DFT results

| compound | symmetry | theory | remark | enthalpy of formation [eV atom⁻¹] |
|---|---|---|---|---|
| Zr2Se3Te | P3m1, No. 156 | PBE+D3(BJ) | - | -1.10 |
| In4N2PAs | Pm | DFT (PBEsol) | - | 0.09 |
| W3Ag | Cmmm, No. 65 | WC | doubtful: it includes the strain energy of another functional's geometry | 0.31 |
| Li2TaNbO6 | R-3, No. 148 | DFT (PBE) | - | -2.62 |
| Sc4AlN5 | R-3m | DFT (PBE) | - | -1.74 |
| Hg7Se2Te5 | R3m | DFT (PBE) | - | -0.16 |
| In2Al2N3Sb | P3m1 | DFT-LDA | - | -0.68 |
| CdHg2Zn2S5 | Imm2, No. 44 | DFT-LDA | doubtful: it includes the strain energy of another functional's geometry | -0.58 |
| Re2STe3 | P3m1 | rSCAN | doubtful: it includes the strain energy of another functional's geometry | 0.08 |
| CoFe | R-3m, No. 166 | DFT (PBE) | - | 0.06 |
| Cs2LiScCl6 | R-3m | DFT (PBE) | - | -2.16 |
| V2S5 | I4/mmm, No. 139 | DFT (PBE) | - | -0.36 |
| AgNiCu2 | Cm, No. 8 | SevenNet-0 (machine-learned potential) | - | 0.14 |
| InCu3O2 | Cmce, No. 64 | DFT-LDA | - | -0.51 |
| Li5SbO5 | C2/m, No. 12 | r2SCAN meta-GGA | doubtful: it includes the strain energy of another functional's geometry | -2.11 |
| Ca2TiVO6 | P-1 | PBE+U | - | -3.25 |
| TaVO4 | Cmmm, No. 65 | DFT (PBE) | doubtful: it includes the strain energy of another functional's geometry | -2.62 |
| CaBGeN | P4/nmm | MACE-MPA-0 (machine-learned potential) | - | -0.57 |
| Pb2SSe | R-3m | DFT (PBEsol) | - | -0.56 |
| HfMoN2 | P-6m2 | DFT (PBEsol) | - | -1.12 |
| W2CoPt | Pmm2, No. 25 | SevenNet-l3i5 (machine-learned potential) | - | -0.07 |
| TiSi2O6 | C2 | MACE-MPA-0+D3(BJ) (machine-learned potential) | - | -3.03 |
| InGaAl2N4 | Pm, No. 6 | PET-MAD-S 1.6 (machine-learned potential) | - | -0.98 |
| K2AgVS4 | Fddd | PET-MAD-S 1.6 (machine-learned potential) | - | -1.15 |